Calculated properties

compound; symmetry; method; R at λ = 450 nm [%]; R at λ = 550 nm [%]; R at λ = 633 nm [%]; R at λ = 650 nm [%]
rhombohedral ZnPdCaSr; R3m; r2SCAN+rVV10; 52; 63; 70; 70
orthorhombic BiRh; Pnma; r2SCAN meta-GGA; 47; 50; 54; 55
orthorhombic La4SbAs2S; Imma; r2SCAN+rVV10; 32; 31; 32; 32
cubic IrCeSi; P213; r2SCAN meta-GGA; 46; 51; 53; 53
tetragonal AgPt3Ni2; P4/mmm; r2SCAN meta-GGA; 64; 66; 68; 68
hexagonal BiLaLi; P63/mmc; r2SCAN+rVV10; 39; 44; 35; 33
orthorhombic GaRuLa; Pnma; r2SCAN meta-GGA; 52; 50; 52; 53
orthorhombic ZnAuCuNi; Pmmm; r2SCAN meta-GGA; 62; 62; 61; 61
hexagonal CuY2As2; P63/mmc; r2SCAN meta-GGA; 38; 49; 47; 48
hexagonal ScPa2B6C3; P6/mmm; r2SCAN meta-GGA; 40; 45; 47; 46
ScFeRh2; Fm-3m; r2SCAN meta-GGA; 53; 53; 56; 57
orthorhombic MoNb2Ti3B4; Amm2; r2SCAN meta-GGA; 49; 55; 55; 55
monoclinic Cu2Te3; C2/m; r2SCAN+rVV10; 55; 62; 65; 66
monoclinic AgRuY3; C2/m; r2SCAN meta-GGA; 50; 49; 50; 51
SrRu4Sb12; Im-3; r2SCAN meta-GGA; 55; 51; 49; 48
hexagonal Ga2CrNb6; P-62m; r2SCAN meta-GGA; 55; 55; 57; 57
hexagonal W3Zr4; P6/mmm; r2SCAN meta-GGA; 60; 62; 61; 61
monoclinic Sn3InNi; C2/m; r2SCAN meta-GGA; 72; 73; 73; 74
trigonal Al5Ag; P-3m1; r2SCAN meta-GGA; 87; 86; 84; 83
tetragonal GaZn4Cu3La2; P-4m2; r2SCAN meta-GGA; 58; 59; 68; 68
tetragonal IrRh3Sc4; I4/mmm; r2SCAN meta-GGA; 29; 48; 62; 63
tetragonal CuTa4Si; I422; r2SCAN meta-GGA; 52; 50; 50; 51
tetragonal RuMnTa6; I4/mmm; r2SCAN meta-GGA; 54; 55; 57; 58
hexagonal Zn6Au3Ba2; P-62m; r2SCAN meta-GGA; 63; 69; 69; 69
orthorhombic Cu2MgCa; Pnma; r2SCAN meta-GGA; 65; 76; 81; 81
tetragonal Ag2Gd; I4/mmm; r2SCAN meta-GGA; 51; 53; 53; 53
orthorhombic Al2AgLa; Cmcm; r2SCAN meta-GGA; 50; 51; 52; 52
orthorhombic Pd7Ca3P2; Cmmm; r2SCAN meta-GGA; 48; 55; 55; 55
cubic AuCo4Se8; F-43m; r2SCAN meta-GGA; 42; 44; 41; 42
tetragonal Ir2RhNiCo4; P4/mmm; r2SCAN meta-GGA; 62; 64; 67; 68
SrCaCu3; Cmcm; r2SCAN meta-GGA; 50; 59; 59; 59
Ca2IrCu3; R-3m; r2SCAN meta-GGA; 59; 62; 61; 60